DFT results

ZrSnS₄ (P2₁), (100) face, slab thickness = 12.5 Å
functional: DFT-r2SCAN
ionization potential (IP): 6.8 eV

Li₂TlCl₃, (010)-oriented slab, around 8 Å in thickness, indices relative to the ordered structure's axes, outermost Tl exchanged for Rb
functional: optB88-vdW
ionization potential (IP): 6.1 eV

SnGeBi₂Se₅ (Cm), (010) face, slab thickness = 8.7 Å
functional: DFT-PBEsol
ionization potential (IP): 4.7 eV

In₂SSe₂, isolated sheet
functional: DFT-r2SCAN
ionization potential (IP): 6.5 eV